DFT results

We ran DFT-r2SCAN on tetragonal In2NOSc6 (P4/mmm) and found that its D_calc is 4.975 g/cm3, its nearest-neighbor distance averaged over all atoms is 2.402 angstrom, its lattice constant a is 4.455 angstrom, its cell parameter along the c axis is 8.904 angstrom and its average O-site bond length (6 nearest neighbors) is 2.235 angstrom.
When orthorhombic AsBiGa2Sn4 (Aem2) ((001) plane strained biaxially by +1.2%) is calculated with PET-OMat-S (machine-learned potential), the volume is 33.2 Å³/atom.